Simulation summary

## MgCu2O4 (space group I4_1/a, #88), external pressure of 6 GPa
revPBE+D3(BJ) results
CBM effective mass: 2.06 mₑ

## CdSnSb2 (space group P3m1, #156), uniaxial strain ε = +2% along [0001]
GGA-PBEsol results
average volume per atom: 34.5 Å^3/atom

## ordered Sn1.5Ge1.5N4 (space group R3, #146)
GGA-PBE results
calculated Eg^dir: 0.487 eV

## potassium hexabromoselenate(IV) (space group Fm-3m, #225), uniaxial strain ε = +0.5% along [110]
r²SCAN results
remark: doubtful
CBM effective mass: 0.36 mₑ